{"formula": "La-doped HfO2/SiO2/Si(001)", "case": "Si atom (bonded to 3 O at 1.56 to 1.66 Å and 1 F at 1.66 Å; bonded to the added F; 0.6 Å into the amorphous HfO2 from the SiO2/HfO2 interface nearest the channel's upper face) at an O vacancy with added F (charge +1; at the SiO2/HfO2 interface nearest the channel's upper face) in a stack", "xc": "r2SCAN ΔSCF on HSE06 geometries", "remark": "atoms' shifts narrowly missed their lab check; one small model of the interface; a final state kept from drawing electrons into an empty level; the frozen core made Si's shifts 12% too large in test molecules; includes this model's interface dipole", "Si 2p XPS chemical shift from the mean binding energy inside the defect-free silicon [eV]": 4.38}
{"formula": "amorphous Al2O3 on amorphous SiO2", "case": "Si atom (bonded to 4 O at 1.56 to 1.77 Å; 2.7 Å from the defect's centre; 1.2 Å into the amorphous SiO2 from the interface) at an O vacancy (charge +2; 2.9 Å into the amorphous SiO2 from the interface) in a stack", "xc": "r2SCAN ΔSCF on HSE06 geometries", "remark": "atoms' shifts narrowly missed their lab check; one small model of the interface; the frozen core made Si's shifts 12% too large in test molecules", "ΔEB(Si 2p) referenced to the average line position inside the a-SiO2 layer without the defect [eV]": 1.35}
{"formula": "HfO2/SiO2 on strained Si0.5Ge0.5(001) with the in-plane lattice constant of Si", "case": "Si atom (bonded to 2 O at 1.64 to 1.66 Å, 1 Si at 2.31 Å and 1 Ge at 2.33 Å; bonded to the added O; 0.8 Å into the Si0.5Ge0.5 from the Si0.5Ge0.5/SiO2 interface at the channel's upper face) at a Si dangling bond (backed by one Ge, one O and one Si) with added OH (charge 0; 0.2 Å into the amorphous SiO2 from the Si0.5Ge0.5/SiO2 interface at the channel's upper face) in a stack", "xc": "PBEsol ΔSCF on HSE06 geometries", "remark": "atoms' shifts narrowly missed their lab check; one small model of the interface; the alloy is an ordered stand-in; the frozen core made Si's shifts 12% too large in test molecules", "Si 2p binding energy shift with respect to the same atom without the defect [eV]": 0.46, "initial-state component of the Si 2p CLS vs. the same atom in the defect-free cell [eV]": 0.35, "final-state (screening) contribution to the Si 2p binding energy shift relative to the same atom in the defect-free structure [eV]": 0.11}
{"formula": "4H-carborundum", "case": "Hg dopant on a Si site (Hg_Si), 4H polytype, charge -2, on the Si site with 4 C at 1.89 to 1.90 Å, atom: Si with 4 C at 1.81 to 1.91 Å, 3.1 Å from the defect", "xc": "PBEsol ΔSCF on r2SCAN geometries", "remark": "such values missed their lab check; the frozen core may make Si's shifts 10 to 20% too large", "Si 2p XPS chemical shift vs. the equivalent site in the defect-free crystal [eV]": -0.97, "Si 2p core-level shift with respect to the site-averaged pristine bulk value [eV]": -0.95}
{"formula": "Si4O5N2 layer on the (001) surface of silicon", "case": "Si atom (bonded to 1 O at 1.68 Å and 3 Si at 2.32 to 2.36 Å; bonded to the added O; 1.0 Å into the Si from the interface) at a Si dangling bond (backed by three Si, a centre of the Pb family) with added OH (charge 0; 0.7 Å into the Si from the interface) in a stack", "xc": "HSE06 ΔSCF", "remark": "atoms' shifts narrowly missed their lab check; one small model of the interface; the frozen core made Si's shifts 12% too large in test molecules", "Si 2p XPS chemical shift from the mean binding energy inside the defect-free silicon [eV]": 0.60}
{"formula": "SiO2 layer on the (110) surface of silicon", "case": "Si atom (bonded to 1 H at 1.55 Å, 1 O at 1.73 Å and 3 Si at 2.41 to 2.46 Å; bonded to the added H; 0.6 Å into the Si from the interface) at interstitial H (charge -1; 0.3 Å into the Si from the interface) in a stack", "xc": "HSE06 ΔSCF", "remark": "atoms' shifts narrowly missed their lab check; one small model of the interface; the frozen core made Si's shifts 12% too large in test molecules", "Si 2p XPS chemical shift from the mean binding energy inside the defect-free silicon [eV]": 0.15}
{"formula": "Si2N2O layer on the (001) surface of silicon", "case": "Si atom (bonded to 2 O at 1.58 to 1.66 Å and 2 N at 1.72 to 1.87 Å; 2.5 Å from the defect's centre; 1.4 Å into the amorphous Si2N2O from the interface) at a Si dangling bond (backed by two N and one O) (charge +1; 3.6 Å into the amorphous Si2N2O from the interface) in a stack", "xc": "r2SCAN ΔSCF on HSE06 geometries", "remark": "atoms' shifts narrowly missed their lab check; one small model of the interface; the frozen core made Si's shifts 12% too large in test molecules", "Si 2p binding energy shift with respect to the same atom without the defect [eV]": 1.23}
{"formula": "bixbyite In2O3", "sg": "Ia-3", "case": "Si on In's site next to Ti on In's site, charge +2, on the In site with 6 O at 2.13 to 2.23 Å, atom: Si with 4 O at 1.68 to 1.69 Å, part of the defect", "xc": "HSE06 ΔSCF on r2SCAN geometries", "remark": "such values missed their lab check; the frozen core may make Si's shifts 10 to 20% too large", "ΔEB(Si 2p) relative to Si_In (q = +1) [eV]": -0.19}
{"formula": "SiO2 on the {0001} faces of 4H-SiC", "case": "Si atom (bonded to 4 C at 1.73 to 1.95 Å; 2.8 Å from the defect's centre; 3.7 Å into the 4H-SiC from the interface at the Si face (0001) of 4H-SiC) at a Si vacancy (charge +2; 5.8 Å into the 4H-SiC from the interface at the Si face (0001) of 4H-SiC) in a stack", "xc": "HSE06 ΔSCF", "remark": "atoms' shifts narrowly missed their lab check; one small model of the interface; atoms move off their sites; the frozen core made Si's shifts 12% too large in test molecules", "Si 2p binding energy shift with respect to the same atom without the defect [eV]": 1.19}
{"formula": "monoclinic HfO2(001)/amorphous SiO2 stack", "case": "Si atom (bonded to 1 H at 1.46 Å and 3 O at 1.60 to 1.64 Å; bonded to the added H; 1.8 Å into the amorphous SiO2 from the interface) at interstitial H (charge -1; 3.1 Å into the amorphous SiO2 from the interface) in a stack", "xc": "PBEsol ΔSCF on HSE06 geometries", "remark": "atoms' shifts narrowly missed their lab check; one small model of the interface; the frozen core made Si's shifts 12% too large in test molecules", "ΔEB(Si 2p) referenced to the average line position inside the a-SiO2 layer without the defect [eV]": -1.22, "Si 2p binding energy shift due to initial-state effects, relative to the line averaged over the interior of the amorphous SiO2 before the defect is introduced [eV]": -0.84, "Si 2p CLS, screening part (ref. mean line inside defect-free a-SiO2) [eV]": -0.38}
{"formula": "zinc-blende GaP", "sg": "F-43m", "case": "Si on P's site, charge -1, atom: Si with 4 Ga at 2.35 Å, part of the defect", "xc": "r2SCAN ΔSCF", "remark": "such values missed their lab check; one k-point can split like atoms by about 0.3 eV; the frozen core may make Si's shifts 10 to 20% too large", "ΔEB(Si 2p) relative to Si_Ga (q = +1) [eV]": -3.56, "Si 2p BE shift due to initial-state effects, relative to the Si-on-Ga defect at q = +1 [eV]": -3.36, "final-state contribution to the Si 2p core-level shift relative to Si on the Ga site in charge state +1 [eV]": -0.20}
{"formula": "SiO2 on (1-100)-oriented GaN", "case": "Si atom (bonded to 4 O at 1.59 to 1.85 Å; 2.7 Å from the defect's centre; 5.6 Å into the amorphous SiO2 from the interface) at an O vacancy (charge +2; 5.5 Å into the amorphous SiO2 from the interface) in a stack", "xc": "PBEsol ΔSCF on HSE06 geometries", "remark": "atoms' shifts narrowly missed their lab check; one small model of the interface; the frozen core made Si's shifts 12% too large in test molecules", "ΔEB(Si 2p) referenced to the average line position inside the a-SiO2 layer without the defect [eV]": 2.42, "Si 2p binding energy shift due to initial-state effects, relative to the line averaged over the interior of the amorphous SiO2 before the defect is introduced [eV]": 2.62, "Si 2p CLS, screening part (ref. mean line inside defect-free a-SiO2) [eV]": -0.20}